* BeZnGe2As4 (I-42m), Be on Zn's site, in the growth that favours it most: r2SCAN with HSE06 band edges defect formation energy at mid-gap -0.04 eV
* chalcopyrite GaSb0.5As0.5, Sb self-interstitial (Sb_i), in the growth regime where the defect forms most readily: r2SCAN+rVV10 with HSE06 band edges defect formation energy at mid-gap 3.80 eV
* Al2GaSb3 (Cc), interstitial H atom (H_i), in the growth regime where the defect forms most readily: r2SCAN+rVV10 with HSE06 band edges defect formation energy at mid-gap 1.59 eV
* In5Ba2P5 (Pnma), Ge at the P position (Ge_P), Wyckoff 4c, x = 0.3, y = 0.25, z = 0.12, in the chemical potential limit that most favors the defect: r2SCAN+rVV10 with HSE06 band edges defect formation energy at mid-gap -0.03 eV
* α-platinum(IV) oxide (P6_3mc), O self-interstitial (O_i), chemical potentials set by the host's decomposition products: r2SCAN+rVV10 with HSE06 band edges (remark: further charges may be stable) defect formation energy at mid-gap 2.29 eV
* orthorhombic BeSiN2 (Pna21), interstitial Be, in the growth that favours it most: r2SCAN with HSE06 band edges (remark: further charges may be stable) defect formation energy at mid-gap 4.05 eV
* InCdAgSe3 (Cm), Cd on the In site (Cd_In), in the growth regime where the defect forms most readily: r2SCAN+rVV10 with HSE06 band edges (remark: further charges may be stable) defect formation energy at mid-gap 0.39 eV
* AlGaSr2Se5 (Cmc2_1), Li at the Sr position (Li_Sr), Wyckoff position 4a at (0, 0.12, 0), chemical potentials most favourable to the defect: r2SCAN+rVV10 with HSE06 band edges (remark: further charges may be stable) defect formation energy at mid-gap 0.10 eV
* CA2 (CaAl4O7) (C2/c), N at the O position (N_O), 8f site at (0.19, 0.44, 0.08), most favorable growth conditions for the defect: r2SCAN with HSE06 band edges defect formation energy at mid-gap 1.73 eV
* FeSi-type ruthenium monosilicide (P2_13), C at the Si position (C_Si), in the growth regime where the defect forms most readily: r2SCAN with HSE06 band edges defect formation energy at mid-gap 2.53 eV
* Sr2P2S6 (P2_1/c), interstitial H atom (H_i), in the growth regime where the defect forms most readily: r2SCAN with HSE06 band edges defect formation energy at mid-gap 1.80 eV
* holmium aluminium borate (HoAl3(BO3)4) (R32), interstitial H atom (H_i), in the growth regime where the defect forms most readily: r2SCAN with HSE06 band edges (remark: further charges may be stable) defect formation energy at mid-gap 1.90 eV